Calculated properties

Calculations on Al3B3As4Sb2 [P3m1] with SevenNet-l3i5+D3(BJ) (machine-learned potential) yield a formation energy of 0.1 eV/atom.
With PBEsol, we obtain for Al2In4N3P3 [C222] a formation energy of -0.2 eV/atom.
Calculations on Ta3AsP2 [Fdd2] with r2SCAN+SOC yield a formation energy of -0.9 eV/atom.
With PET-MAD-S 1.6 (machine-learned potential), we obtain for MoNb2Hf [Immm] a formation energy of -0.1 eV/atom.